Computed values

## H$_{2}$O$_{2}$-induced oxidation in water of the Ge–Se linkage in a GeH$_{2}$(OH)–SeGeH$_{3}$ cluster representing GeSe, multistep oxidation in 1 M etchant with 3 extra explicit solvent waters
PBE0-D3(BJ)/SMD//B3LYP-D4 results
remark: this method missed its lab check; B3LYP-D4 and ωB97M-V disagree, so the saddle may be misplaced
ΔG‡(25 °C, largest rise from reactants or any earlier minimum): 114.1 kJ mol⁻¹
common logarithm of the transition-state theory (TST) rate per bond per second in 1 molar etchant at 25 °C: -7.2

## oxidation of the Ge-Ge bond in the GeH$_{2}$(OH)-GeH$_{3}$ cluster (a model for germanium) by H$_{2}$O$_{2}$ in the presence of F⁻ in aqueous medium, 3 extra explicit water molecules, etchant 1 M with components pre-complexed, non-lowest alternative, multi-step oxidation
PBE0-D3(BJ)/SMD//B3LYP-D4 results
remark: this method missed its lab check; rough, as a constrained structure stands in for a saddle; ωB97M-V's barriers for Ge and SiGe are far above those from measured etch rates
ΔG‡(25 °C, largest rise from reactants or any earlier minimum): 123.2 kJ mol⁻¹

## reaction in which aqueous peracetic acid oxidizes the silicon–hydrogen bond of the Si(GeH$_{3}$)$_{3}$-H cluster model for SiGe, microsolvated by 3 additional H2O, etchant at 1 M, multistep oxidative route, not the lowest identified
r2SCAN-D4/SMD//B3LYP-D4 results
remark: this method missed its lab check
ΔG‡(25 °C, largest rise from reactants or any earlier minimum): 92.5 kJ mol⁻¹

## water attack on cluster-modeled Ta$_{2}$O$_{5}$ (TaO(OH)$_{2}$-OTaO(OH)$_{2}$) with Ta-O bond rupture in aqueous solution, 3 extra explicit H2O, pure water, hydrolysis reaction
LC-ωPBE-D3(BJ)/SMD//B3LYP-D4 results
remark: this method missed its lab check; the metal has fewer neighbors than in many solids, so may react far more easily than its film; the metal may hold too few waters; ωB97M-V's barriers on metals are below measured ones; forms with a further bridge, which can be much lower, were left out
ΔG‡(25 °C, largest rise from reactants or any earlier minimum): 56.1 kJ mol⁻¹
log₁₀(k$_{TST}$/s⁻¹) per bond (pure H₂O, 25 °C): 3.0

## oxidation of the Si–C bond in Si(OH)F$_{2}$-CH$_{3}$ (a cluster model of a low-k organosilicate dielectric) by aqueous H$_{2}$O$_{2}$, microsolvated by 3 additional H2O, etchant at 1 M, multistep oxidative route, not the lowest identified
DLPNO-CCSD(T)/CBS//B3LYP-D4 plus ωB97M-V/SMD solvation results
remark: this method missed its lab check
ΔG‡(25 °C, largest rise from reactants or any earlier minimum): 149.1 kJ mol⁻¹

## breaking of the Ge–O bond of cluster Ge(GeH$_{3}$)$_{2}$(OH)–OGeH$_{3}$ (model of the native oxide on germanium) by HF$_{2}$⁻ ions in water, microsolvated by 3 extra waters, 1 mol/L etchant, associative route
ωB97M-V/SMD//B3LYP-D4 results
remark: this method missed its lab check
ΔG‡(25 °C, largest rise from reactants or any earlier minimum): 41.7 kJ mol⁻¹
common logarithm of the transition-state theory (TST) rate per bond per second in 1 molar etchant at 25 °C: 5.5
per-bond log_10(k$_{TST}$/L mol⁻¹ s⁻¹) at 25 °C in the dilute limit: 5.5

## NH$_{3}$-promoted aqueous hydrolysis of the Si-Si bond of SiHF$_{2}$-SiH$_{3}$ (Si cluster model), 3 additional explicit H₂O, etchant at 1 mol L⁻¹, alternative pathway (associative) rather than the lowest found
PBE0-D3(BJ)/SMD//B3LYP-D4 results
remark: this method missed its lab check
ΔG‡(25 °C, largest rise from reactants or any earlier minimum): 56.8 kJ mol⁻¹

## two-HF cleavage of the Si-O bond of the BSG cluster Si(OH)$_{3}$-OB(OH)$_{2}$, aqueous phase, associative mechanism, 3 additional explicit waters, preformed etchant complex at 1 mol/L
ωB97M-V/SMD//B3LYP-D4 results
remark: this method missed its lab check
ΔG‡(25 °C, largest rise from reactants or any earlier minimum): 58.3 kJ mol⁻¹
log10 of the Eyring rate constant per bond (s⁻¹) at 25 °C and 1 M preassociated etchant: 2.6

## Ti-O bond breaking by F⁻(aq) in TiO$_{2}$ modeled as a Ti(OH)F$_{2}$-OTi(OH)$_{3}$ cluster, with 3 more explicit water molecules and 1 mol dm⁻³ etchant, entering group attaches to the metal first, not the most favourable route found
ωB97M-V/C-PCM//B3LYP-D4 results
remark: this method missed its lab check; rough, as a constrained structure stands in for a saddle; the metal has fewer neighbors than in many solids, so may react far more easily than its film; the metal may hold too few waters; ωB97M-V's barriers on metals are below measured ones; forms with a further bridge, which can be much lower, were left out
ΔG‡(25 °C, largest rise from reactants or any earlier minimum): 62.2 kJ mol⁻¹

## Si-Si bond oxidation by H$_{2}$O$_{2}$ in water (silicon cluster model SiF$_{3}$-SiH$_{2}$OH), multistep oxidation in 1 M etchant with 3 extra explicit solvent waters
r2SCAN-D4/SMD//B3LYP-D4 results
remark: this method missed its lab check
ΔG‡(25 °C, largest rise from reactants or any earlier minimum): 23.6 kJ mol⁻¹
common logarithm of the transition-state theory (TST) rate per bond per second in 1 molar etchant at 25 °C: 8.7

## the aqueous cleavage of the Si-Si bond of SiH2-SiH2 in the ring SiH2(SiH2)4 (a cluster model of amorphous silicon) by OH⁻, 3 further explicit waters, etchant at 1 mol/L, associative path
r2SCAN-D4/SMD//B3LYP-D4 results
remark: this method missed its lab check
ΔG‡(25 °C, largest rise from reactants or any earlier minimum): 54.2 kJ mol⁻¹
common logarithm of the transition-state theory (TST) rate per bond per second in 1 molar etchant at 25 °C: 3.3

## rupture of the silicon-silicon bond in SiH(OSiH$_{3}$)$_{2}$-SiH$_{3}$ (a molecular model of native oxide on Si) on attack by the NH$_{2}$O⁻ ion in water, microsolvated by 3 extra waters, 1 mol/L etchant, associative route
LC-ωPBE-D3(BJ)/SMD//B3LYP-D4 results
remark: this method missed its lab check
ΔG‡(25 °C, largest rise from reactants or any earlier minimum): 43.5 kJ mol⁻¹
common logarithm of the transition-state theory (TST) rate per bond per second in 1 molar etchant at 25 °C: 5.2

## aqueous-phase attack of H2O on the oxide of SiGe (modeled by the Ge(OH)F$_{2}$-OSiH$_{3}$ cluster) with rupture of the Ge–O bond, 3 additional explicit water molecules, pure water, associative pathway, not the lowest one found
PBE0-D3(BJ)/SMD//B3LYP-D4 results
remark: this method missed its lab check; rough, as a constrained structure stands in for a saddle
ΔG‡(25 °C, largest rise from reactants or any earlier minimum): 29.2 kJ mol⁻¹

## oxidation of the Si–H bond in the silicon cluster model Si(SiH$_{3}$)F$_{2}$–H by HO$_{2}$⁻ in aqueous solution, multistep oxidation in 1 M etchant with 3 extra explicit solvent waters
PBE0-D3(BJ)/SMD//B3LYP-D4 results
remark: this method missed its lab check
ΔG‡(25 °C, largest rise from reactants or any earlier minimum): 66.7 kJ mol⁻¹
common logarithm of the transition-state theory (TST) rate per bond per second in 1 molar etchant at 25 °C: 1.1

## the aqueous cleavage of the Si-O bond of Si(OH)3-OSi(OH)3 (a cluster model of SiO2) by HF, 2 further explicit waters, etchant at 1 mol/L, associative path
DLPNO-CCSD(T)/CBS//B3LYP-D4 plus ωB97M-V/SMD solvation results
remark: this method missed its lab check
ΔG‡(25 °C, largest rise from reactants or any earlier minimum): 69.3 kJ mol⁻¹
common logarithm of the transition-state theory (TST) rate per bond per second in 1 molar etchant at 25 °C: 0.6

## cleavage of the Ga–O bond by H$_{3}$PO$_{4}$ in water for the GaCl$_{2}$(H$_{2}$O)-OGa(OH)$_{2}$(H$_{2}$O) cluster model of Ga$_{2}$O$_{3}$, 3 added explicit waters, c(etchant) = 1 mol/L, via initial addition of the new group to the metal
ωB97M-V/C-PCM//B3LYP-D4 results
remark: this method missed its lab check; a structure keeps a stray imaginary mode; the metal has fewer neighbors than in many solids, so may react far more easily than its film; the metal may hold too few waters; ωB97M-V's barriers on metals are below measured ones; forms with a further bridge, which can be much lower, were left out
ΔG‡(25 °C, largest rise from reactants or any earlier minimum): 30.8 kJ mol⁻¹
common logarithm of the transition-state theory (TST) rate per bond per second in 1 molar etchant at 25 °C: 7.4